First-principles data

Compound & Case & Method & Remark & Domain-wall energy [mJ/m²] & E$_{b}$ for whole-wall migration by one step, oxygen staying within its cation tetrahedron [mJ/m²] & Polarization change across the domain wall, O staying in its cation tetrahedron [μC/cm²] \\
\hline
180° domain wall of (010) orientation in HfO$_{2}$ in its polar orthorhombic Pca2_1 structure & tetragonal distortion pattern preserved, polar layers aligned, strain perpendicular to the polar axis of 0% along a and +1.5% along b & GGA-PBEsol & not checked against measurements & 357.1 & 73.6 & 104.4 \\